DFT results

When oxygen-site sulfur (S(O)) in cubic indium oxide (charge +1, spin 1/2, about C1 symmetry, nucleus: In with 5 O at 2.09 to 2.22 Å and 1 S at 2.81 Å, 2.81 Å from the atom with the most spin) is calculated with PBEsol on HSE06 geometries (remark: this charge is never the stable one; the isotropic part lacks core polarization), the ¹¹⁵In isotropic hyperfine constant is -1.58 MHz and the b(¹¹⁵In) (A∥ = a + 2b) is 8.17 MHz. When antisite zinc on the indium sublattice (Zn(In)) in monoclinic IGZO in P2/m, #10 (Ga and Zn ordered in rows, charge +1, spin 1, on the In site with 6 O at a mean 2.19 Å, about Cs symmetry, nucleus: In with 6 O at 2.14 to 2.22 Å, 2.19 Å from the atom with the most spin, mean of 2 alike) is calculated with DFT-HSE06 (remark: the isotropic part lacks core polarization), the ¹¹⁵In isotropic hyperfine constant is -114 MHz and the b(¹¹⁵In) (A∥ = a + 2b) is -2.09 MHz.